Computed values

When Ir on Al's site in GaAl3P4 (P-43m) (an ordered alloy) is calculated with r2SCAN (remark: this charge state isn't settled), the Bader charge of the Ir atom (defect charge 0) is -0.19 e, the Bader charge of the Ir atom (defect charge -1) is -0.18 e and the Bader charge of the Ir atom (defect charge -2) is -0.31 e.

When Ir on Ce's site in ceria (CeO2) (Fm-3m) is calculated with r2SCAN (remark: this charge state isn't settled), the Bader charge of the Ir atom (defect charge 0) is 1.81 e, the Bader charge of the Ir atom (defect charge -1) is 1.56 e and the Bader charge of the Ir atom (defect charge -3) is 0.87 e.

We ran r2SCAN on an iridium-for-aluminum substitution in ordered AlSb0.125As0.875 (F-43m) (ordered alloy, 16e site, 3 As + 1 Sb neighbours at a mean 2.49 Å) (remark: this charge state isn't settled) and found that its Bader charge of the Ir atom (defect charge 0) is -0.39 e.